Calculated properties

The etch step (*O)2SiF2 + H(g) → (*O)SiHF2 + *O• (H• breaking the Si-O back bond, from the Si side) on α-quartz SiO2(0001) with 9.7 F per nm² (1.44 nm² cell) was studied in transition-state theory on r2SCAN+rVV10 (remark: this method missed its lab check on barriers; a lower path may exist; semilocal DFT tends to lower or remove radicals' barriers), where its log10 of the rate of crossing the barrier in s⁻¹ (from the gas at 1 Torr, per free site, 25 °C) equals -33.5, its log10 of the rate of crossing the barrier in s⁻¹ (from the gas at 1 Torr, per free site, 250 °C) equals -16.8 and its log10 of the rate of crossing the barrier in s⁻¹ (from the gas at 1 Torr, per free site, 600 °C) equals -7.9.